Simulation summary

anatase TiO2 with 1 Zn for Ti and 1 O vacancy in 12 formula units, lowest arrangement found, stress-free
functional: PBEsol
remark: the same calculation in r2SCAN+rVV10 missed its lab check; these methods wrongly put other TiO2 phases below rutile
E_rel (rutile reference): -46.2 meV per formula unit

anatase TiO2 co-doped with 2 Sc and 2 Sb on Ti sites per 8 formula units, lowest arrangement found, stress-free
functional: r²SCAN+rVV10
remark: this method missed its lab check; these methods wrongly put other TiO2 phases below rutile
E_rel (rutile reference): 80.1 meV per formula unit

α-PbO2-type TiO2 with 2 Dy for Ti and 1 O vacancy in 16 formula units, lowest arrangement found, stress-free
functional: LDA
remark: the same calculation in r2SCAN+rVV10 missed its lab check; the rutile cell is partly reconstructed; the rutile cell can't hold a distortion that may lower it; the α-PbO2-type cell is partly reconstructed; these methods wrongly put other TiO2 phases below rutile; the α-PbO2-type cell's phonons weren't tested
E_rel (rutile reference): -66.0 meV per formula unit

TiO2 (structure type α-PbO2) with Te-for-Ti substitution at a level of 2 Te per 8 f.u., one quasi-random cell, stress-free
functional: PBEsol
remark: the same calculation in r2SCAN+rVV10 missed its lab check; these methods wrongly put other TiO2 phases below rutile; the α-PbO2-type cell's phonons weren't tested
E_rel (rutile reference): -43.0 meV per formula unit

brookite-type TiO2 in which germanium replaces 1 of the titanium atoms in 8 formula units, stress-free
functional: PBEsol
remark: the same calculation in r2SCAN+rVV10 missed its lab check; these methods wrongly put other TiO2 phases below rutile; the brookite cell's phonons weren't tested
E_rel (rutile reference): -27.9 meV per formula unit

anatase TiO2 with 1 W for Ti and 2 N for O in 8 formula units, lowest arrangement found, stress-free
functional: HSE06 on r²SCAN+rVV10 geometries
remark: the same calculation in r2SCAN+rVV10 missed its lab check; these methods wrongly put other TiO2 phases below rutile
E_rel (rutile reference): -102.9 meV per formula unit

baddeleyite-type TiO2 with 6 Hf for Ti in 8 formula units, one quasi-random cell, stress-free
functional: r²SCAN+rVV10
remark: not checked against measurements; these methods wrongly put other TiO2 phases below rutile; the baddeleyite-type cell's phonons weren't tested
E_rel (rutile reference): -105.9 meV per formula unit

brookite TiO2 with 2 Dy substituting for Ti and 1 O vacancy per 8 formula units, lowest arrangement found, stress-free
functional: HSE06 on r²SCAN+rVV10 geometries
remark: the same calculation in r2SCAN+rVV10 missed its lab check; the brookite cell is probably only metastable; the brookite cell is partly reconstructed; these methods wrongly put other TiO2 phases below rutile; the brookite cell's phonons weren't tested
E_rel (rutile reference): -157.2 meV per formula unit

α-PbO2-type TiO2 with 1 Y for Ti and 1 Ta for Ti in 8 formula units, lowest arrangement found, stress-free
functional: r²SCAN+rVV10
remark: this method missed its lab check; the α-PbO2-type cell is partly reconstructed; these methods wrongly put other TiO2 phases below rutile; the α-PbO2-type cell's phonons weren't tested
E_rel (rutile reference): -94.0 meV per formula unit

anatase TiO2 co-doped with 1 Er and 1 Ta on Ti sites per 8 formula units, lowest arrangement found, stress-free
functional: r²SCAN+rVV10
remark: this method missed its lab check; these methods wrongly put other TiO2 phases below rutile
E_rel (rutile reference): -2.9 meV per formula unit

α-PbO2-type (TiO2)_8 cell with Al occupying 2 and Mo occupying 1 of the Ti positions, lowest arrangement found, stress-free
functional: r²SCAN+rVV10
remark: this method missed its lab check; these methods wrongly put other TiO2 phases below rutile; the α-PbO2-type cell's phonons weren't tested
E_rel (rutile reference): -50.3 meV per formula unit

brookite TiO2 with 4 Ga for Ti and 2 O vacancies in 8 formula units, lowest arrangement found, stress-free
functional: PBEsol
remark: the same calculation in r2SCAN+rVV10 missed its lab check; the rutile cell is probably only metastable; these methods wrongly put other TiO2 phases below rutile; the brookite cell's phonons weren't tested
E_rel (rutile reference): -133.3 meV per formula unit